Task: estimate the RPBE on rescaled r2SCAN geometries result for C diffusing interstitially in Ir (iridium) (Fm-3m) (remark: the same calculation in r2SCAN missed its lab check on diffusivities).
Answer: classical energy barrier to three-dimensional migration (no ZPE) 1.50 eV and 3D diffusion barrier with r2SCAN zero-point correction 1.49 eV

Task: estimate the r²SCAN result for Y-substituted polar orthorhombic Hf<sub>0.5</sub>Zr<sub>0.5</sub>O<sub>2</sub> with Y on 12.5% of cation sites and 3.12% of the O sites vacant to compensate it ((001) thin film under 0% epitaxial strain, equal biaxial, one Hf<sub>14</sub>Zr<sub>14</sub>Y<sub>4</sub>O<sub>62</sub> SQS supercell, single-domain, Cartesian 1 along the longest lattice vector of the polar cell, 3 along +P with fluorite as the zero of polarization) (remark: not checked against measurements).
Answer: piezoelectric modulus e<sub>33</sub> -0.61 C/m², piezoelectric modulus e<sub>31</sub> -0.33 C/m², piezoelectric modulus e<sub>32</sub> -1.08 C/m², piezoelectric modulus e<sub>15</sub> 0.13 C/m² and piezoelectric modulus e<sub>24</sub> 0.67 C/m²

Task: estimate the RPBE//rev-vdW-DF2 result for MoH2Cp2 adsorbed on Mo(321) (remark: the same calculation in rev-vdW-DF2 missed its lab check on binding energies).
Answer: harmonic-oscillator adsorption free energy at 10 Pa, 200 °C -1.03 eV, harmonic-oscillator adsorption free energy at 10 Pa, 300 °C -0.75 eV and harmonic-oscillator adsorption free energy at 10 Pa, 400 °C -0.48 eV

Q: What does r2SCAN-D4//PBE0-D3(BJ) give for the gas-phase reaction AsI3 + H2O → AsI2(OH) + HI (remark: not checked against measurements)?
A: The ΔH_298K for the reaction is 47.0 kJ mol⁻¹.

Task: estimate the RPBE//rev-vdW-DF2 result for *SiCl<sub>3</sub>N(C(CH<sub>3</sub>)(NCH<sub>3</sub>))(CH<sub>3</sub>) → *Me-amd + *SiCl<sub>3</sub> on NiSi(111) (Ni/Si-term.) (Me-amd: N,N'-dimethylacetamidinate) (remark: not checked against measurements; a lower, chelated state may have been missed).
Answer: energy of reaction with all species adsorbed separately -1.80 eV

Q: What does DFT-LDA give for cation–anion codoped Pca2₁ HfO<sub>2</sub> (Ta on 3.12% of cation sites, N on 1.56% of anion sites) (no applied stress, random alloy modelled by one Hf<sub>31</sub>TaO<sub>63</sub>N SQS, single-domain, axis convention: 1 the longest axis, 3 parallel to P on the fluorite-referenced branch) (remark: not checked against measurements)?
A: The elastic modulus C11 is 433 GPa, the elastic modulus C22 is 421 GPa, the elastic modulus C33 is 409 GPa, the elastic modulus C23 is 142 GPa, the elastic modulus C13 is 136 GPa and the elastic modulus C12 is 172 GPa.

Q: What does r²SCAN give for a Mo substitutional on Hf (Mo<sub>Hf</sub>) in baddeleyite-type hafnium(IV) oxide (remark: the spin is unsure)?
A: The local magnetic moment on the Mo atom in charge state 0, within its PAW sphere is 1.68 μ_B and the local magnetic moment on the Mo atom in charge state -1, within its PAW sphere is 2.52 μ_B.

Q: What does rev-vdW-DF2 on r2SCAN+rVV10 geometries give for the reaction Si-Si + NH3 → Si-NH2 + H-Si of one molecule with one Si-Si bond in a-Si:H (10% H, H<sub>12</sub>Si<sub>108</sub> cell) (mean value for 3 representative bonds) (remark: the same calculation in r2SCAN+rVV10 missed its lab check on reaction energies; a learned potential made the glass; some cells of the glass have a lower form; many such bonds gave no path; at some sites the search may have missed a lower form)?
A: The ΔE<sub>r</sub> with respect to the isolated gas molecule and the empty glass host (exothermic if < 0) is 1.40 eV.

Q: What does optB88-vdW//r2SCAN+rVV10 give for the reaction Ru(EtCp)2 → C14H17Ru* + H* (by C-H scission, on the surface's metal atoms; Ru(EtCp)2 = bis(ethylcyclopentadienyl)ruthenium) on clean (100) surface of TiN (simulation cell cross-section 1.16 nm²) (remark: r2SCAN+rVV10 missed its lab check on barriers; crowded by its periodic images; its electronic state is in doubt)?
A: The activation energy E<sub>a</sub> referenced to the adsorbed state is 1.31 eV.

Q: What does PW6B95-D3(BJ)//ωB97X-D3(BJ) give for the entrance complex for the AlCl2 + CH3Cl abstraction channel of the gas-phase AlCl3 + CH3 reaction (doublet) (remark: not checked against measurements)?
A: The 298 K enthalpy referenced to the isolated reactants is -48.1 kJ mol⁻¹.

Task: estimate the r2SCAN+rVV10 result for an inhibitor layer of acetic acid (bound by AcOH → C2H3O2* + ½ H2) on bare platinum(111) (1.67 nm² supercell, coverage of 0.6 molecules/nm²).
Answer: ⟨d(O–Pt)⟩ for bonds to the surface 2.07 Å, mean net Bader charge of the largest adsorbed fragment per molecule -0.41 e and change in surface dipole moment per simulation cell from the uninhibited surface (positive when its positive end faces outward) 0.47 e Å

Q: What does rev-vdW-DF2 give for Al(CH3)2Cp adsorbed on Al/Sc-terminated Al3Sc(111)?
A: The d<sub>min</sub>(Al_ads-Al_surf) is 2.74 Å, the smallest bond length between Al of the adsorbate and Sc of the surface is 2.97 Å, the smallest bond length between C of the adsorbate and Sc of the surface is 2.54 Å, the smallest bond length between H of the adsorbate and Sc of the surface is 2.28 Å, the longest aluminum-carbon bond length in the adsorbate is 2.27 Å and the largest C-C bond length inside the adsorbate is 1.45 Å.

Q: What does RPBE-D3//r2SCAN+rVV10 give for NO adsorbed on dried amorphous SiO2, with strained, exposed Si and 1.4 free OH per nm² (coverage 0.69 per nm², intact) (remark: the same calculation in r2SCAN+rVV10 missed its lab check; one small patch, and a learned potential made the glass; the surface is metastable, as it has a lower form)?
A: The binding energy to the surface (negative if bound) is -0.20 eV.

Q: What does ωB97M-V//ωB97X-D3(BJ) give for the gas-phase dissociative ionization e⁻ + Ta(NtBu)Cl → Ta(NtBu) + Cl⁺ + 2 e⁻ (remark: not checked against measurements; spin-contaminated)?
A: The thermodynamic threshold energy at 0 K is 17.51 eV.

Q: What does optB86b-vdW on r2SCAN geometries give for a Ni substitutional (Ni<sub>Rh</sub>) in Rh (elemental rhodium) (Fm-3m) (remark: not checked against measurements)?
A: The E<sub>sol</sub>(Ni) vs. bulk Ni is 0.26 eV.

Task: estimate the LAK on r2SCAN geometries result for an O atom (bonded to 3 Zn; to 4 Zn without the defect; 2.96 Å from the defect) at interstitial H (charge -1; as H on metal; nearest metals Zn at 1.6 Å, Zn at 1.6 Å, Zn at 2.6 Å, Zn at 2.8 Å and Zn at 3.5 Å) in non-crystalline Ga-Zn oxide of metal composition Ga:Zn = 1:2 (remark: such values missed their lab check; a learned potential made the glass; usually not the lowest form at this charge; includes a lasting rearrangement of the glass).
Answer: NQCC C_Q for ¹⁷O 4.19 MHz

Task: estimate the GGA-PBEsol result for tetragonal (P42/nmc) HfO<sub>2</sub> doped with 6.25 at.% Ti (cation basis) (relaxed lattice parameters and positions (zero stress), one Hf<sub>30</sub>Ti<sub>2</sub>O<sub>64</sub> SQS, no configurational averaging) (remark: not checked against measurements; the tetragonal cell is distorted, and is tetragonal only on average; the cell is held, and may deform if free).
Answer: average high-frequency dielectric constant ε<sub>∞</sub> 5.24

Q: What does PBEsol + Boltzmann transport with a constant mean free path give for LaIr<sub>4</sub>B<sub>4</sub> (P4<sub>2</sub>/n) (r²SCAN geometry) (remark: the same calculation in r2SCAN missed its lab check; so anisotropic that a polycrystal's value can lie far from the mean)?
A: The n<sub>H</sub>(295 K) from the magnitude of the mean Hall coefficient is 0.702 ×10²² cm⁻³ and the μ<sub>H</sub>(295 K) per nm of mean free path is 3.05 cm² V⁻¹ s⁻¹.

Q: What does r2SCAN-D4//ωB97X-D3(BJ) give for the gas-phase dissociative ionization e⁻ + RhCp(CO)(N2) → RhCp(N2)⁺ + CO + 2 e⁻ (remark: not checked against measurements)?
A: The thermodynamic threshold energy at 0 K is 9.07 eV.

Task: estimate the r2SCAN+rVV10//rev-vdW-DF2 result for cyclo[C(CHCH)CHCHCHCHCH]_ad + O_ad → cyclo[C(CHC)CHCHCHCHCH]_ad + OH_ad on the (10-11) surface of Ru (remark: not checked against measurements).
Answer: energy of reaction with all species adsorbed separately 0.09 eV

Task: estimate the harmonic transition-state theory on optB88-vdW//rev-vdW-DF2 result for the reaction cyclo[CH(SiH2)CHCHCHCH]* → (Cp)* + SiH2* on Si-terminated hexagonal MoSi2(10-11) (remark: the same calculation in rev-vdW-DF2 missed its lab check on barriers; no saddle was found on the path).
Answer: log10(k<sub>1</sub>/s⁻¹), forward step, T = 200 °C 7.3, log10(k<sub>1</sub>/s⁻¹), forward step, T = 300 °C 8.8, log10(k<sub>1</sub>/s⁻¹), forward step, T = 400 °C 9.8 and 300 °C reverse rate constant per site at unit coverages, log10(k/s⁻¹) 9.3

Q: What does HSE give for Cu on Si's site in Si2N2O (Cmc21) (charge +1, spin 2, about C1 symmetry, nucleus: N with 2 Si at 1.76 Å and 1 Cu at 1.85 Å, 1.85 Å from the atom with the most spin)?
A: The site-projected net spin of p character (PAW sphere) is 0.561 electrons.

Q: What does CCSD(T)//PBE0-D3(BJ) give for the gas-phase reaction In(guan) → In + guan (guan: N,N'-diisopropyl-2-dimethylamidoguanidinato) (remark: not checked against measurements; spin-orbit coupling is treated only roughly; the program warned about an electronic state)?
A: The bond dissociation enthalpy at 298 K is 341.4 kJ mol⁻¹.

Task: estimate the r²SCAN result for a Ga atom (bonded to 5 O; 2.28 Å from the defect) at interstitial H (charge -1; as a hydroxyl; nearest metals Ga at 2.3 Å, Ga at 2.3 Å, Zn at 2.4 Å, Zn at 2.5 Å and In at 3.2 Å) in amorphous InGaZnO4 (cooled at 270 K/ps) (remark: such values missed their lab check; a learned potential made the glass; metals trap two of the electrons, and in HSE06 such forms are almost never as stable as charge +1; includes a lasting rearrangement of the glass).
Answer: ⁷¹Ga quadrupole coupling constant (C_Q) -13.5 MHz and EFG asymmetry parameter η 0.88

Task: estimate the scalar-relativistic LDA result for the sodium–strontium neutral-atom pair in isolation (lowest state found, referenced to the free atoms) (remark: not checked against measurements).
Answer: interaction potential at an internuclear distance of 1.8 Å 5.757 eV, interaction potential at an internuclear distance of 2 Å 3.453 eV, interaction potential at an internuclear distance of 2.2 Å 2.220 eV, interaction potential at an internuclear distance of 2.4 Å 1.394 eV, interaction potential at an internuclear distance of 2.6 Å 0.733 eV and interaction potential at an internuclear distance of 2.8 Å 0.278 eV

Task: estimate the r2SCAN+rVV10//rev-vdW-DF2 result for the reaction TaF5(g) + 4/3 (CH3)2NNH2(g) → TaN(s) + 5/3 HCN(g) + CH4(g) + 5 HF(g) (remark: this method missed its lab check, putting depositions too far uphill).
Answer: ΔE<sub>elec</sub> of reaction 4.75 eV, reaction free energy at 200 °C with each gas at 1 bar 0.86 eV, reaction free energy at 300 °C with each gas at 1 bar 0.14 eV and reaction free energy at 400 °C with each gas at 1 bar -0.59 eV

Task: estimate the r2SCAN+rVV10 result for one H2 molecule in amorphous SiOCN with 11% H (modelled as Si40O40N18C10H14) (at one cell's lowest site, centred 2.33 Å from the nearest atom of the undisturbed glass, closest contact H to H 2.34 Å, at rest) (remark: the glass is a bond-switching model).
Answer: rigid-host harmonic ω<sub>max</sub> of the guest 4330 1/cm, 2nd largest harmonic wavenumber of the guest species with the host immobilized 380 1/cm, 3rd highest harmonic frequency of the guest (host atoms fixed) 260 1/cm, ω<sub>harm</sub> of the guest (4th highest mode, fixed host) 200 1/cm and ω<sub>harm</sub> of the guest (5th highest mode, fixed host) 180 1/cm

Task: estimate the PBE0-D3(BJ)/SMD//B3LYP-D4 with no outer waters result for the aqueous conversion of [Cu(C5H7NO4)(H2O)3] (square pyramidal, doublet, ligand bound by 1 amine N and 1 carboxyl O) to [Cu(C5H7NO4)(H2O)] (square planar, doublet, ligand bound by 1 amine N and 2 carboxyl O) (balanced by liquid water; ligand, in any protonation state: L-glutamate) (remark: not checked against measurements).
Answer: ΔG⦵ at 25 °C 1.1 kJ mol⁻¹

Task: estimate the RPBE ΔSCF on r2SCAN+rVV10 geometries result for a surface Ti atom (bonded to 8 Si, and to F of the adsorbate; 0.1 Å above the adsorbate-free surface's top heavy atom; one of 3 alike) beside reacted SF6 (split into F3S (on Si) and 3 × F (on Ti)) on clean C54-TiSi<sub>2</sub>(001) slab (at a coverage of 0.64/nm²) (remark: its lab check passed, but had no case like this; the thin slab distorts; the surface is metastable, as it has a lower form; its calibration, in a metal, may not carry over; other products may be lower).
Answer: Ti 2p3/2 XPS peak position on a Fermi-referenced binding-energy scale calibrated with one measured line 454.43 eV

Q: What does optB88-vdW//rev-vdW-DF2 give for the reaction Ru(OH)* + H* → Ru* + H2O* on Ru/Si-terminated CsCl-type RuSi(110) (remark: the same calculation in rev-vdW-DF2 missed its lab check; the saddle is only one stage's, and another may be higher; DFT didn't follow the whole path)?
A: The ΔE‡ from the separately adsorbed reactants is 1.02 eV.

Task: estimate the r2SCAN-D4//ωB97X-D3(BJ) result for the gas-phase ion-pair formation e⁻ + ZnMe → Zn⁺ + CH3⁻ + e⁻ (remark: not checked against measurements).
Answer: thermodynamic threshold energy at 0 K 10.25 eV

Q: What does r2SCAN+rVV10 give for polar orthorhombic (Pca21) HfO2 with Lu on 12.5% of the cation sites and compensating vacancies on 3.12% of the O sites (stress-free, one quasi-random Hf28Lu4O62 cell, uniform polarization reversal with the polar and spacer layers swapping roles) (remark: not checked against measurements)?
A: The energy barrier to polarisation reversal, ΔE<sub>b</sub> is 50.9 meV per formula unit, the relative energy of the reversed state (initial state = 0, dopants not redistributed) is 35.9 meV per formula unit and the P<sub>s</sub> along c (ΔP/2) is 45.0 μC cm⁻².